Simulation summary

[PBEsol] SiSn in Imm2, (100) surface, 8.4 Å film, hydrogen-capped: electron affinity = 3.50 eV
[optB88-vdW] Ge2SeTe in Pmc21, ultrathin sheet, 1L (remark: doubtful): electron affinity = 3.53 eV
[r²SCAN+D3(BJ)] 2H β-GaSe, ultrathin sheet, 4-layer stack: electron affinity = 3.90 eV; vs experiment: GaSe (phase not stated): electron affinity = 3.35 eV
[PBE] Al2AsP in Pmc21, (010) face, 6.8 Å thick layer: electron affinity = 3.92 eV
[HSE06] BP in R-3m, (11-20) face, 8.1 Å thick layer: electron affinity = 4.80 eV
[r2SCAN] pyrite-type PdAs2, (001) face, 6.0 Å thick layer: electron affinity = 4.82 eV
[LDA] TlInS2-III, (11-20) face, 9.6 Å thick layer: electron affinity = 4.22 eV
[PBEsol] Ga2AlPAs2 in I-4m2, (100) face, 5.9 Å thick layer: electron affinity = 5.05 eV
[LDA] m-ZrO2, (001) face, 8.0 Å thick layer: electron affinity = 3.68 eV; vs experiment: ZrO2 (phase not stated): electron affinity = 2.07 eV
[PBE+D3(BJ)] wurtzite AlN in P63mc, (10-10) surface, 8.1 Å film: electron affinity = 3.05 eV; vs experiment: AlN (P63mc): electron affinity = 1.9 eV
[TPSS] Sr2FeH6 in Fm-3m, (111) face, 4.3 Å thick layer (remark: doubtful): electron affinity = 0.88 eV
[LDA] PbI2 in Cmce, ultrathin sheet, 2-layer stack: electron affinity = 4.21 eV
[PBE] chalcopyrite AgGaS2, (110) face, 4.1 Å thick layer: electron affinity = 3.84 eV
[PBEsol] SnO2 in I4/m, (100) face, 5.3 Å thick layer: electron affinity = 6.65 eV; vs experiment: SnO2 (P42/mnm): electron affinity = 4.5 eV
[PBE] CdZn2Se3 in P3m1, (11-20) face, 6.2 Å thick layer: electron affinity = 4.00 eV
[LDA] rock-salt YN in Fm-3m, (001) face, 7.4 Å thick layer: electron affinity = 3.26 eV
[PBE] cubic InN, (110) face, 5.3 Å thick layer: electron affinity = 4.56 eV; vs experiment: InN (P63mc): electron affinity = 5.8 eV
[HSEsol] Mo3S4SeTe in Cm, ultrathin sheet, 3-layer stack (remark: doubtful): electron affinity = 3.73 eV
[TPSS] Ga2AlP2Sb, film, in (11-20) orientation,, roughly 8 angstroms thick, using the ordered phase's crystallographic axes, outermost antimony atoms replaced by bismuth: electron affinity = 3.90 eV
[HSEsol] PaBr4 in I41/amd, (101) surface, 5.9 Å film: electron affinity = 3.99 eV
[HSE06@PBE] HfSnO4, film, in (010) orientation,, t_film ≈ 7 Å, surface ∥ parent {100}_tet, S replacing the outermost O: electron affinity = 5.04 eV
[WC] Lu2O3, (0001) film, about 12 Å thick, with S for the outermost O: electron affinity = 4.98 eV
[PBE+D4] Cs2O6BrCl in Cm, (010) surface, 6.4 Å film: electron affinity = 2.05 eV
[PBE+D3(BJ)] InGaS2 in P3m1, sheet, 4 layers (remark: doubtful): electron affinity = 5.36 eV
[HSE06@PBE] Tl3AsSe2S in Cm, (010) face, 14.4 Å thick layer: electron affinity = 3.42 eV
[HSE06+D3(BJ)] NaCl-type CsI, (001) face, 15.6 Å thick layer: electron affinity = 1.31 eV; vs experiment: CsI (Pm-3m): electron affinity = 0.1 eV
[HSE06@PBE] ilmenite-type LiNbO3 in R-3, (10-11) face, 17.3 Å thick layer: electron affinity = 3.01 eV; vs experiment: LiNbO3 (R3c): electron affinity = 1.5 eV
[LDA] Ca2Si2As3Br3 in Cm, (010) face, 8.2 Å thick layer: electron affinity = 4.39 eV
[PBE+rVV10L] hexagonal-diamond Ge in P63/mmc, (11-20) face, H-capped slab of thickness 4.0 Å: electron affinity = 2.71 eV
[PBE] cadmoselite (CdSe), (10-10) face, 15.2 Å thick layer: electron affinity = 4.70 eV; vs experiment: CdSe (wurtzite, P63mc): electron affinity = 4.95 eV (300 K)
[PBEsol] Hf3TiO8 in Immm, (010) face, 10.0 Å thick layer: electron affinity = 5.18 eV
[revPBE] Ga3AlP2As2 in Cm, (010) face, 7.9 Å thick layer: electron affinity = 4.01 eV